{"compound": "BaPdZn2", "space_group": "Cmcm", "system": "(110) surface, 11.8 Å film", "method": "DFT-PBEsol", "average DOS within approximately ±0.2 eV of the Fermi level [states/eV per atom]": 0.493}
{"compound": "CoAuSn2", "space_group": "P-3m1, no. 164", "system": "Ni_Co, 1 in 9", "method": "DFT-r2SCAN", "lattice constant a [Å]": 4.097, "cell parameter along the c axis [Å]": 5.311, "average distance from the dopant site to its 8 nearest neighbors [Å]": 2.634, "volume change per atom [%]": 0.175}
{"compound": "Pb2CdSeTe2", "space_group": "C2/m", "method": "DFT-r2SCAN", "calculated largest energy gap near the Fermi level [eV]": 0.455, "calculated E_gap (HOMO-LUMO) [eV]": 0.455}
{"compound": "GaAl5P2As4", "space_group": "P3m1", "system": "neutral Ga-on-Al antisite (site 4 of 5), 48-atom cell", "method": "DFT-PBEsol", "calculated largest energy gap near the Fermi level [eV]": 1.225, "calculated E_gap (HOMO-LUMO) [eV]": 1.225}
{"compound": "rock salt titanium monocarbide", "system": "Nb_Ti, 1 in 27", "method": "vdW-DF", "average DOS within approximately ±0.4 eV of the Fermi level [states/eV per atom]": 0.166}
{"compound": "BaMgS2O8", "space_group": "R-3, no. 148", "system": "neutral V_Ba, 48-atom cell", "method": "DFT-HSE06", "calculated largest energy gap near the Fermi level [eV]": 7.565, "calculated E_gap (HOMO-LUMO) [eV]": 0.054, "net magnetic moment of the simulation cell (spin only) [Bohr magnetons]": 2, "maximum atom-resolved spin moment [Bohr magnetons]": 0.124}
{"compound": "MnNi5Zn6(001)", "space_group": "Immm, no. 71", "system": "11.3 Å film", "method": "DFT-PBEsol", "calculated band gap [eV]": 0.0}
{"compound": "Au6MgCu7", "space_group": "Amm2, no. 38", "method": "PET-MAD-S 1.6 (machine-learned potential)", "max. Γ phonon freq. (computed cell) [cm⁻¹]": 294.4}